DFT results

tetragonal GaMg2Ba [P4/nmm]; r2SCAN; electrons per atom (filled shells, Ba 5p) 6.0; band centre from the Fermi level (filled shells, Ba 5p) -13.78 eV; electrons per atom (filled shells, Ga 4s) 1.7; band centre from the Fermi level (filled shells, Ga 4s) -5.84 eV; electrons per atom (filled shells, Ga 4p) 3.6; band centre from the Fermi level (filled shells, Ga 4p) -1.33 eV
La4Pt2O [I4/mmm]; r2SCAN; electrons per atom (filled shells, La 5d) 2.0; band centre from the Fermi level (filled shells, La 5d) -2.19 eV; electrons per atom (filled shells, La 4f) 0.2; band centre from the Fermi level (filled shells, La 4f) -2.68 eV; electrons per atom (filled shells, Pt 5d) 8.9; band centre from the Fermi level (filled shells, Pt 5d) -3.38 eV
monoclinic RuCoAs4 [P2/m]; r2SCAN; electrons per atom (filled shells, As 4p) 3.3; band centre from the valence band top (filled shells, As 4p) -3.85 eV
FePtSnO6 [P42nm]; r2SCAN+U; electrons per atom (filled shells, Sn 5p) 0.8; band centre from the Fermi level (filled shells, Sn 5p) -4.68 eV; electrons per atom (filled shells, O 2p) 5.0; band centre from the Fermi level (filled shells, O 2p) -3.31 eV
triclinic C14H18N2OS [P-1]; r2SCAN+rVV10; electrons per atom (filled shells, N 2p) 3.7; band centre from the valence band top (filled shells, N 2p) -6.32 eV; electrons per atom (filled shells, S 3p) 4.4; band centre from the valence band top (filled shells, S 3p) -1.27 eV
tetragonal Rh3NiSr2As4 [P-4m2]; r2SCAN; electrons per atom (filled shells, As 4p) 3.7; band centre from the Fermi level (filled shells, As 4p) -3.96 eV
tetragonal Al5Y4Ca [P4/mmm]; r2SCAN; electrons per atom (filled shells, Y 4d) 2.2; band centre from the Fermi level (filled shells, Y 4d) -2.12 eV; electrons per atom (filled shells, Al 3p) 2.3; band centre from the Fermi level (filled shells, Al 3p) -2.07 eV
rhombohedral SnMnLi2Br6 [R3]; r2SCAN+U+rVV10; electrons per atom (filled shells, Mn 3d) 5.2; band centre from the valence band top (filled shells, Mn 3d) -3.78 eV; electrons per atom (filled shells, Sn 5s) 2.0; band centre from the valence band top (filled shells, Sn 5s) -4.96 eV; electrons per atom (filled shells, Sn 5p) 1.4; electrons per atom (filled shells, Br 4p) 5.6
orthorhombic Rh6Cr5As [Immm]; r2SCAN; electrons per atom (filled shells, Cr 3d) 4.9; band centre from the Fermi level (filled shells, Cr 3d) -2.03 eV; electrons per atom (filled shells, Rh 4d) 8.3; band centre from the Fermi level (filled shells, Rh 4d) -2.93 eV; electrons per atom (filled shells, As 4s) 1.6; band centre from the Fermi level (filled shells, As 4s) -12.31 eV
C13H11Br2NO3S2 [P-1]; r2SCAN+rVV10; electrons per atom (filled shells, C 2p) 2.6; band centre from the valence band top (filled shells, C 2p) -5.46 eV; electrons per atom (filled shells, H 1s) 0.6; band centre from the valence band top (filled shells, H 1s) -5.82 eV; electrons per atom (filled shells, O 2p) 4.6; band centre from the valence band top (filled shells, O 2p) -4.43 eV
Ba2TeF2 [I4/mmm]; r2SCAN+rVV10; electrons per atom (filled shells, Ba 5p) 6.0; band centre from the valence band top (filled shells, Ba 5p) -12.51 eV; electrons per atom (filled shells, Te 5s) 1.9; band centre from the valence band top (filled shells, Te 5s) -9.31 eV; electrons per atom (filled shells, Te 5p) 5.4; band centre from the valence band top (filled shells, Te 5p) -0.98 eV
Ti10FeAs5 [I422]; r2SCAN; electrons per atom (filled shells, Ti 3d) 3.0; band centre from the Fermi level (filled shells, Ti 3d) -1.63 eV; electrons per atom (filled shells, Fe 3d) 6.8; band centre from the Fermi level (filled shells, Fe 3d) -2.25 eV; electrons per atom (filled shells, As 4s) 1.5; band centre from the Fermi level (filled shells, As 4s) -12.09 eV
triclinic C19H20INO3 [P1]; r2SCAN+rVV10; electrons per atom (filled shells, N 2p) 2.8; band centre from the valence band top (filled shells, N 2p) -6.43 eV; electrons per atom (filled shells, I 5p) 5.7; band centre from the valence band top (filled shells, I 5p) -0.87 eV
C11H10N2O2 [Cc]; r2SCAN+rVV10; electrons per atom (filled shells, N 2p) 3.7; band centre from the valence band top (filled shells, N 2p) -3.86 eV
monoclinic PuNiMgO6 [C2/c]; r2SCAN+U; electrons per atom (filled shells, Ni 3d) 8.0; band centre from the valence band top (filled shells, Ni 3d) -3.51 eV; electrons per atom (filled shells, Pu 6d) 1.6; band centre from the valence band top (filled shells, Pu 6d) -4.13 eV; electrons per atom (filled shells, Pu 5f) 4.7; band centre from the valence band top (filled shells, Pu 5f) -2.16 eV
Nd2MoTe3O12 [Pnma]; r2SCAN+rVV10; electrons per atom (filled shells, Te 5p) 1.9; band centre from the valence band top (filled shells, Te 5p) -4.08 eV; electrons per atom (filled shells, O 2p) 4.9; band centre from the valence band top (filled shells, O 2p) -2.49 eV